Calculated properties

RhCl on the (111) surface of rhodium precovered with 6.0 chlorine atoms per nm², supercell area of 1.01 nm²
functional: rev-vdW-DF2
remark: an adsorbed state may be short-lived
minimum Rh(ads)-Rh(surf) bond distance: 2.40 angstrom
adsorbate Rh–Cl bond length: 2.21 angstrom